Simulation summary

At the r²SCAN+rVV10 level, cubic AlAs(110) covered by X₁-La₂SiO₅(010) shows an ideal work of separation (W_sep) of 0.700 J/m², a minimum atom–atom distance between film and substrate of 1.78 Å and an interfacial dipole energy of -1.22 eV.
According to r²SCAN+rVV10, monoclinic BiO₂(111̄) covered by delafossite PtCoO₂(011̄2) has a minimum atom–atom distance between film and substrate of 1.82 Å and an interfacial dipole energy of -0.0588 eV.
At the r²SCAN+rVV10 with HSE06 band edges level, Fm-3m LiBr(100) on P42/nmc Zn3P2(100), fit 2 shows a VBM of LiBr relative to Zn₃P₂ of -3.10 eV and a CBM of LiBr relative to Zn₃P₂ of 1.87 eV.
At the r²SCAN+rVV10 with HSE06 band edges level, monolayer SnO supported on TiTe₂ (remark: this method failed a lab check: a barrier's change between two contacts, against spectra) shows an n-type Schottky barrier height of 2.61 eV and a p-type Schottky barrier height of 1.38 eV.
According to r²SCAN+rVV10 with HSE06 band edges, Cmc21 Ge2ON2(100) on R-3 CaPtF6(01-12) has a VBM of Ge₂ON₂ relative to CaPtF₆ of 0.946 eV and a CBM of Ge₂ON₂ relative to CaPtF₆ of 0.758 eV.
According to r²SCAN+rVV10, L12 Ni₃Ge (partner: Cu(001), face: (1 0 0)) has an interfacial adhesion work W_adh with Cu(001) at the r²SCAN+rVV10 level of 5.05 J/m² and a ratio of work of adhesion to work of cohesion for the interface with Cu(001) (DFT, r2SCAN+rVV10) of 1.23.
According to r2SCAN, a-Sc₀.₈Al₀.₂O₀.₉₁N₀.₃₉/4H-SiC (remark: a learned potential made the glass) has an insulator density of 3.43 g/cc and an insulator ε_∞ of 4.55.
According to r²SCAN+rVV10, I4/mmm TiH2(101) on Pmc21 AlGaN2(100) [wurtzite (11-20)], fit 4 has a minimum atom–atom distance between film and substrate of 2.01 Å and an interfacial dipole energy of -0.291 eV.
According to r²SCAN+rVV10, P42/mnm MgF2(100) on I41/amd NbBO4(110), fit 2 has an ideal work of separation (W_sep) of 1.50 J/m², a minimum atom–atom distance between film and substrate of 1.95 Å and an interfacial dipole energy of -0.329 eV.
According to r²SCAN+rVV10 with HSE06 band edges, rock-salt LiF(100) deposited on tetragonal Cu₂CdGeSe₄(001) has a VBM of LiF relative to Cu₂CdGeSe₄ of -4.63 eV and a CBM of LiF relative to Cu₂CdGeSe₄ of 6.39 eV.
At the HSE06 with spin–orbit coupling level, InAs/Al0.4375Ga0.5625As0.0625Sb0.9375 on InP(001) shows a CBM of Al₀.₄₃₇₅Ga₀.₅₆₂₅As₀.₀₆₂₅Sb₀.₉₃₇₅ relative to InAs of 1.10 eV, a VBM of InAs relative to Al₀.₄₃₇₅Ga₀.₅₆₂₅As₀.₀₆₂₅Sb₀.₉₃₇₅ of -0.489 eV, a calculated band gap E_g of InAs of 0.319 eV and a calculated band gap E_g of Al₀.₄₃₇₅Ga₀.₅₆₂₅As₀.₀₆₂₅Sb₀.₉₃₇₅ of 0.933 eV.
At the r2SCAN level, tetragonal ZrHf₃Mg₂Ca₂O₁₂ (space group P4₁, #76) shows a ρ of 6.52 g/cc, a formation energy ΔE_cp relative to the most competing phases of 45 meV per atom and a cohesive energy per atom of 6.83 eV per atom.
At the r²SCAN+rVV10 level, cubic CsPbF₃(100) covered by cubic BaTe(100) shows an ideal work of separation (W_sep) of 0.578 J/m², a minimum atom–atom distance between film and substrate of 2.74 Å and an interfacial dipole energy of 2.10 eV.
According to r²SCAN+rVV10, cubic RbH(100) covered by hexagonal WN(101̄0) (remark: this method failed a lab check: work of separation) has an ideal work of separation (W_sep) of 0.366 J/m².
According to r2SCAN, the PtSi/Ga₂AsSb(001) interface has a γ_int of 0.533 J/m².
According to r²SCAN with hybrid band edges, a-Al₀.₅La₀.₅O₀.₉₁N₀.₃₉/4H-SiC (remark: a learned potential made the glass) has a VBM of 4H-SiC relative to Al₀.₅La₀.₅O₀.₉₁N₀.₃₉ of 0.655 eV.
According to r²SCAN+rVV10 with HSE06 band edges, Fm-3m NaBr(100) on Fm-3m SrS(100) has a VBM of NaBr relative to SrS of -1.47 eV and a CBM of NaBr relative to SrS of 0.450 eV.
According to r2SCAN, the Cu/AlAs(001) interface has a γ_int of 1.37 J/m².
At the r2SCAN level, the a-ZrO₂–Pt₃Au interface (remark: a learned potential made the glass) shows a metal work function after separation from the dielectric of 5.29 eV and an unrelaxed work of separation of 1.26 J/m².
At the r²SCAN+rVV10 level, Pna21 MgSiN2(010) on Cmc21 Si2N2O(110) shows an ideal work of separation (W_sep) of 4.22 J/m², a minimum atom–atom distance between film and substrate of 1.68 Å and an interfacial dipole energy of -0.159 eV.
According to r²SCAN+rVV10, orthorhombic KO(110) covered by hexagonal BeO(112̄0), lattice match 2 has an ideal work of separation (W_sep) of 0.784 J/m², a minimum atom–atom distance between film and substrate of 1.57 Å and an interfacial dipole energy of 3.04 eV.
According to HSE06 with spin–orbit coupling, the In₀.₅Ga₀.₅As₀.₉₃₇₅Sb₀.₀₆₂₅–Al₀.₆₂₅Ga₀.₃₇₅As₀.₂₅Sb₀.₇₅ heterointerface, strained to InP (001) has a CBM of Al₀.₆₂₅Ga₀.₃₇₅As₀.₂₅Sb₀.₇₅ relative to In₀.₅Ga₀.₅As₀.₉₃₇₅Sb₀.₀₆₂₅ of 0.952 eV, a VBM of In₀.₅Ga₀.₅As₀.₉₃₇₅Sb₀.₀₆₂₅ relative to Al₀.₆₂₅Ga₀.₃₇₅As₀.₂₅Sb₀.₇₅ of -0.313 eV, a calculated band gap E_g of In₀.₅Ga₀.₅As₀.₉₃₇₅Sb₀.₀₆₂₅ of 0.562 eV and a calculated band gap E_g of Al₀.₆₂₅Ga₀.₃₇₅As₀.₂₅Sb₀.₇₅ of 1.20 eV.
According to HSE06 with spin–orbit coupling, the GaAs₁₋ₓSbₓ (x = 0.9375)–Al₀.₉₃₇₅Ga₀.₀₆₂₅As₀.₅₆₂₅Sb₀.₄₃₇₅ heterointerface, strained to InP (001) has a CBM of Al₀.₉₃₇₅Ga₀.₀₆₂₅As₀.₅₆₂₅Sb₀.₄₃₇₅ relative to GaAs₀.₀₆₂₅Sb₀.₉₃₇₅ of -0.0489 eV, a VBM of GaAs₀.₀₆₂₅Sb₀.₉₃₇₅ relative to Al₀.₉₃₇₅Ga₀.₀₆₂₅As₀.₅₆₂₅Sb₀.₄₃₇₅ of 0.908 eV, a calculated band gap E_g of GaAs₀.₀₆₂₅Sb₀.₉₃₇₅ of 0.688 eV and a calculated band gap E_g of Al₀.₉₃₇₅Ga₀.₀₆₂₅As₀.₅₆₂₅Sb₀.₄₃₇₅ of 1.55 eV.
According to r²SCAN+rVV10 with HSE06 band edges, the Co(0001)–monoclinic tungsten trioxide-structured WO₃(1̄01) interface has an n-type Schottky barrier height of 0.0186 eV.
According to r²SCAN+rVV10 with HSE06 band edges, the fcc Au(111)/vacancy-ordered double perovskite Cs₂ZrCl₆(111) interface (remark: this method failed a lab check: a barrier's change between two metals on one substrate) has an n-type Schottky barrier height of 1.70 eV and a p-type Schottky barrier height of 3.22 eV.
At the r²SCAN+rVV10 level, tetragonal CuAlS₂(110) covered by hexagonal CdS(112̄0) shows an ideal work of separation (W_sep) of 0.449 J/m², a minimum atom–atom distance between film and substrate of 2.24 Å and an interfacial dipole energy of -0.515 eV.
According to r²SCAN+rVV10 with HSE06 band edges, antifluorite Li₂O(111) deposited on rhombohedral MnTiO₃(0001) has a VBM of Li₂O relative to MnTiO₃ of -1.23 eV and a CBM of Li₂O relative to MnTiO₃ of 2.08 eV.
According to r²SCAN+rVV10, P4/mmm Ba2Nb5O9(001) on C2/m CuAl(001) has an ideal work of separation (W_sep) of 1.49 J/m², a minimum atom–atom distance between film and substrate of 1.88 Å and a Φ(Ba₂Nb₅O₉) − Φ(CuAl) of -0.662 eV.
According to r²SCAN+rVV10 with HSE06 band edges, the Re(0001)–wolframite-structured MgWO₄(010) interface has an n-type Schottky barrier height of 0.706 eV.
At the r²SCAN+rVV10 level, cubic GaN(110) covered by cubic TiW(110) [bcc (110)] shows a minimum atom–atom distance between film and substrate of 2.17 Å and an interfacial dipole energy of 0.636 eV.
At the r²SCAN+rVV10 level, hexagonal MoS₂(0001) covered by rhombohedral ZnPdF₆(011̄2) shows an ideal work of separation (W_sep) of 0.298 J/m², a minimum atom–atom distance between film and substrate of 2.76 Å and an interfacial dipole energy of 2.08 eV.
According to r²SCAN+rVV10, orthorhombic ScAlN₂(100) [wurtzite (11-20)] covered by trigonal GeO₂(101̄0) has an ideal work of separation (W_sep) of 3.25 J/m², a minimum atom–atom distance between film and substrate of 1.78 Å and an interfacial dipole energy of 0.881 eV.